First-principles data

Formula  Space group  System  Method  Remark  200 K lattice thermal conductivity [W/m-K]  400 K lattice thermal conductivity [W/m-K]  600 K lattice thermal conductivity [W/m-K]
alpha-Ga₂O₃  -  interstitial Zn (Znᵢ), defects of charge +2 at 1×10²⁰ cm⁻³, no scattering by free electrons or holes, mean over crystal directions  r²SCAN + T-matrix and Boltzmann transport  this method missed its lab check on dopants that give free carriers; the defect's scattering is probably a little low  20.1  10.0  6.83
alpha-Al₂O₃  -  substitutional Sc impurity at the Al site (Sc_{Al}), 1×10²⁰ defects per cm³ in the -1 charge state, 1 unpaired spin each, without phonon-carrier scattering, isotropic average  HSE06 (partly with r²SCAN force constants) + T-matrix and Boltzmann transport  the same calculation in r2SCAN missed its lab check on dopants that give free carriers; the defect's scattering is probably a little low; leaves out scattering by the defect's spin or reorientation  48.7  21.5  14.5
4H-SiC  -  substitutional Ag impurity at the Si site (Ag_{Si}), 4H, Si(h) site, charge state -1, 2 unpaired electrons, free-carrier scattering neglected, defect concentration 1×10²⁰ cm⁻³, directionally averaged  PBEsol (partly with r²SCAN force constants) + T-matrix and Boltzmann transport  the same calculation in r2SCAN missed its lab check on dopants that give free carriers; the defect's scattering is probably a little low; leaves out scattering by the defect's spin or reorientation; may not be converged in the phonon mesh; rough, as its electronic state depends on the k-points; the force constants are rough; sensitive to a small gap between the defect's levels  163  89.0  66.0
zincblende AlAs  F4̄3m  substitutional Cr impurity at the Al site (Cr_{Al}), defect charge -1, spin moment 4 μB, concentration 1·10²⁰ cm⁻³, neglecting scattering by free electrons and holes  HSE06 (partly with r²SCAN force constants) + T-matrix and Boltzmann transport  the same calculation in r2SCAN missed its lab check on dopants that give free carriers; the defect's scattering is probably a little low; leaves out scattering by the defect's spin or reorientation; from a small supercell, whose images affect the defect strongly; the force constants are rough  28.8  19.4  14.9